Computed values

r2SCAN run on LiZrRhGe (F-43m) finished: distance between the nearest lithium and germanium atoms = 2.69 angstrom, distance between the nearest lithium and zirconium atoms = 2.69 angstrom, distance between the nearest zirconium and rhodium atoms = 2.69 angstrom
r2SCAN run on μ-Nb₆Co₇ (R-3m) finished: distance between nearest cobalt atoms = 2.41 angstrom, distance between nearest niobium atoms = 2.59 angstrom, distance between the nearest niobium and cobalt atoms = 2.68 angstrom